| crystal | symmetry | case | theory | remark | mean magnitude of the group velocity on the Fermi surface [10⁵ m/s] |
|---|---|---|---|---|---|
| TlHg3 | Pm-3m | - | DFT (PBE) | doubtful | 12.23 |
| Hf2NiCu | Amm2 | biaxially strained by +1.6% in the (010) plane, cell otherwise fixed | DFT (PBE) | - | 2.101 |